Within PET-MAD, on a structure that it relaxed and DFT didn't, the (001) surface of TmRuSi [P4/nmm] is found to have an adsorption energy of CO by a learned potential, which relaxed the structure of -1.61 eV. The (001) face of orthorhombic silver sulphate was studied in learned potential, on a structure that it relaxed and DFT didn't, where its adsorption energy of CO by a learned potential, which relaxed the structure equals -0.48 eV.